Simulation summary

PBEsol predicts that Dy$_{4}$Ni$_{4}$BiSb$_{3}$ (space group #215) has a formation energy per atom of -0.8 eV/atom.
rSCAN predicts that Ga$_{3}$BN$_{2}$P$_{2}$ (space group #6) (remark: doubtful: it includes the strain energy of another functional's geometry) has a formation energy per atom of -0.4 eV/atom.
r²SCAN gives Rh2Co4AlGa5 (space group I4/mmm) a formation energy per atom of -0.4 eV/atom.
MACE-MPA-0+D3(BJ) (machine-learned potential) gives Mg$_{3}$Ga$_{2}$O$_{6}$ (space group #160) a formation energy per atom of -2.5 eV/atom.
vdW-DF-cx predicts that TaAuAl (space group P-62m) (remark: doubtful: it includes the strain energy of another functional's geometry) has a formation energy per atom of -0.1 eV/atom.
PBEsol gives Ti$_{2}$VPt (space group #123) a formation energy per atom of -0.5 eV/atom.
r²SCAN predicts that ZrPd2P2 (space group P-3m1) has a formation energy per atom of -0.9 eV/atom.
LDA predicts that HfNb$_{5}$N$_{6}$ (space group #187) (remark: doubtful: it includes the strain energy of another functional's geometry) has a formation energy per atom of -1.9 eV/atom.
PET-OMat-S (machine-learned potential) predicts that ZrTa$_{3}$B$_{4}$ (space group #25) has a formation energy per atom of -0.8 eV/atom.
LDA predicts that Y$_{4}$Co$_{2}$Pt$_{2}$BC (space group #139) (remark: doubtful: it includes the strain energy of another functional's geometry) has a formation energy per atom of -0.6 eV/atom.
PET-OMat-S (machine-learned potential) gives TiZrIn (space group #194) a formation energy per atom of -0.2 eV/atom.
AM05 gives HfTaW$_{2}$Mo$_{4}$ (space group #123) a formation energy per atom of -0.1 eV/atom.
PBEsol predicts that YCo2P2 (space group I4/mmm) has a formation energy per atom of -1.1 eV/atom.
LDA gives LiRbS (space group P42/mmc) (remark: doubtful: it includes the strain energy of another functional's geometry) a formation energy per atom of -0.9 eV/atom.
WC gives IrBiP (space group #14) (remark: doubtful: it includes the strain energy of another functional's geometry) a formation energy per atom of -0.4 eV/atom.
vdW-DF3-opt1 gives Hf$_{4}$PbGeAs$_{6}$ (space group #121) a formation energy per atom of -0.6 eV/atom.
SG4 gives BaMgSe$_{2}$ (space group #194) a formation energy per atom of -1.5 eV/atom.
HSE06 predicts that TiVW$_{2}$ (space group #65) has a formation energy per atom of 0.0 eV/atom.
SevenNet-0 (machine-learned potential) predicts that CaBi$_{2}$S$_{3}$O (space group #8) has a formation energy per atom of -1.0 eV/atom.
HSE06 gives CaScGa (space group #194) a formation energy per atom of -0.4 eV/atom.
LDA gives Cr2GaC (space group C2/m) (remark: doubtful: it includes the strain energy of another functional's geometry) a formation energy per atom of -0.1 eV/atom.
HSE06 gives Cs$_{3}$RbAu$_{4}$ (space group #221) a formation energy per atom of -0.2 eV/atom.
HSE06+D3(BJ) gives In$_{4}$Se$_{3}$S (space group #8) a formation energy per atom of -0.6 eV/atom.
AM05 predicts that BaSrRu$_{4}$Ge$_{2}$AsP (space group #38) (remark: doubtful: it includes the strain energy of another functional's geometry) has a formation energy per atom of -0.6 eV/atom.
PBEsol predicts that CoCu (space group Amm2) has a formation energy per atom of 0.2 eV/atom.
SevenNet-0 (machine-learned potential) predicts that Ca3Sc2Os (space group P4/mmm) has a formation energy per atom of -0.1 eV/atom.
PET-OMat-S (machine-learned potential) gives LaMg$_{6}$Al$_{2}$ (space group #123) a formation energy per atom of -0.1 eV/atom.
r²SCAN predicts that W$_{2}$IrNi (space group #25) has a formation energy per atom of -0.1 eV/atom.
HSE06 gives SrZnO$_{2}$ (strontium zinc oxide) (space group #166) a formation energy per atom of -2.1 eV/atom.
r²SCAN gives Ga$_{5}$N$_{2}$As$_{3}$ (space group #160) a formation energy per atom of -0.2 eV/atom.
r²SCAN predicts that Al$_{3}$P$_{2}$As (space group #44) has a formation energy per atom of -0.7 eV/atom.
PET-OMat-S (machine-learned potential) predicts that In3Al4Sb7 (space group R3m) has a formation energy per atom of -0.1 eV/atom.